Computed values

Within DFT-PBEsol, the (11-20) surface of Ta2AsP [P-6m2] (5.0 Å film) is found to have an E_vac − E_F of 4.50 eV.

Within DFT-PBE, a (001) slab of TiW2 [Fmmm] (film 20.0 angstroms in thickness) is found to have an E_vac − E_F of 5.16 eV.

The (11-20) surface of EuGe2 [P6/mmm] (4.4 Å film) was studied in DFT-PBE, where its E_vac − E_F equals 3.85 eV.

Within DFT-PBEsol, the (010) surface of TiW [Cmmm] (6.8 Å film) is found to have an E_vac − E_F of 4.27 eV.

A (010) slab of Ta4WTiC6 [C2/m] (film 9.4 angstroms in thickness) was studied in DFT-PBE, where its E_vac − E_F equals 3.91 eV.

Within BLYP, a neutral Te-on-Se antisite in a sheet of Zr2S2SeTe (36-atom cell) (remark: doubtful) is found to have an E_vac − E_F of 4.69 eV.

Within DFT-PBEsol, a (001) slab of aluminum (Al) (film 8.0 angstroms in thickness) is found to have an E_vac − E_F of 4.31 eV. Experiment gives it a work function of 4.41 eV (fcc, (001) face).

A 2D sheet of niobium disulfide (NbS2) was studied in DFT-PBEsol, where its E_vac − E_F equals 6.09 eV.

A (100) slab of ordered W0.5Mo0.5 [C2/m] (film 8.9 angstroms in thickness) was studied in r2SCAN+SOC, where its E_vac − E_F equals 4.74 eV.

Within DFT-PBE, a 2D sheet of ordered AlTa0.5Nb0.5Te4 is found to have an E_vac − E_F of 4.74 eV.

Within PW91, a (100) slab of FeB-type titanium monosilicide [Pnma] (film 16.3 angstroms in thickness) is found to have an E_vac − E_F of 2.70 eV.

Within DFT (r2SCAN), a (010) slab of TiSi2-type titanium digermanide (film 10.7 angstroms in thickness) is found to have an E_vac − E_F of 4.66 eV.

Within DFT (LDA), a 2D sheet of GeSb2Se4 [R3m] (2L) (remark: doubtful) is found to have an E_vac − E_F of 5.74 eV.

A (110) slab of MgLuLi2 [Fm-3m] (film 7.5 angstroms in thickness) was studied in WC, where its E_vac − E_F equals 2.76 eV.

Within PBE+D3(BJ), a 2D sheet of ScNbSe2Te2 [Pmn2_1] (2L) (remark: doubtful) is found to have an E_vac − E_F of 5.05 eV.

A (001) slab of W2MoSi6 [C222] (film 13.2 angstroms in thickness) was studied in DFT-PBEsol, where its E_vac − E_F equals 4.33 eV.